Calculated properties

LDA+U gives CaO6ScSrV (space group #82) (remark: doubtful) a hole effective mass m_h* harmonically averaged over directions of 2.090 mₑ.
PBEsol predicts that Na6O2BrCl (space group Fm-3m) has a hole effective mass m_h* harmonically averaged over directions of 1.480 mₑ and a frequency of the highest optical mode at Γ in the computed cell of 390.1 cm-1.
optB86b-vdW predicts that Mg2N4SiSn (space group #7) (remark: doubtful) has a hole effective mass m_h* harmonically averaged over directions of 1.986 mₑ.
revPBE predicts that AlO6Pb2Ta (space group #225) has a hole effective mass m_h* harmonically averaged over directions of 0.487 mₑ, a Hill shear modulus of 84.13 GPa, an E_Hill of 215.4 GPa, a second-order elastic constant C11 of 244.3 GPa, a second-order elastic constant C12 of 122.6 GPa and a second-order elastic constant C44 of 104.5 GPa.
GLLB-SC gives α-germanium selenide (remark: doubtful) a hole effective mass m_h* harmonically averaged over directions of 0.356 mₑ.
rSCAN gives HfKO6ScSn (space group #6) (remark: doubtful) a hole effective mass m_h* harmonically averaged over directions of 3.652 mₑ.
PBEsol gives CdN2RbY (space group #16) (remark: doubtful) a hole effective mass m_h* harmonically averaged over directions of 2.612 mₑ.
PBEsol gives Ga3Sc2AlN6 (space group P31m) (remark: doubtful) a hole effective mass m_h* harmonically averaged over directions of 3.746 mₑ.
r²SCAN gives InGa3AlBP6 (space group P1) a hole effective mass m_h* harmonically averaged over directions of 0.274 mₑ, a frequency of the highest optical mode at Γ in the computed cell of 618.1 cm-1 and a mixing enthalpy with respect to C2 InGa3Al2P6 and C2 InGa3B2P6 of 13.90 meV atom⁻¹.
optB88-vdW predicts that Hf2O8SnTi (space group #71) has a hole effective mass m_h* harmonically averaged over directions of 1.910 mₑ.
LDA predicts that a nanosheet of 3R-MoSSe (space group #160) (2 monolayers) has a hole effective mass m_h* harmonically averaged over directions of 0.966 mₑ.
revPBE predicts that Li2MoO6Ti (space group #146) has a hole effective mass m_h* harmonically averaged over directions of 1.920 mₑ.